Calculated properties

r²SCAN predicts that tetragonal MgNiPd$_{2}$ (space group P4/mmm) has a V$_{zz}$ at the Mg nucleus of -0.08 ×10²¹ V/m², a η of the EFG at Mg of 0.00, an unsigned quadrupole coupling constant (QCC) of Mg of 0.406 MHz, a Mg NQR frequency ν$_{NQR}$ (highest line) of 0.122 MHz, a V$_{zz}$ at the Ni nucleus of 6.82 ×10²¹ V/m² and a η of the EFG at Ni of 0.00. r²SCAN gives tetragonal HfRuRh$_{2}$B (space group P4/mmm) a V$_{zz}$ at the Hf nucleus of 3.71 ×10²¹ V/m², a η of the EFG at Hf of 0.00, an unsigned quadrupole coupling constant (QCC) of Hf of 303 MHz, a Hf NQR frequency ν$_{NQR}$ (highest line) of 64.8 MHz, a V$_{zz}$ at the Ru nucleus of -6.10 ×10²¹ V/m² and a η of the EFG at Ru of 0.00.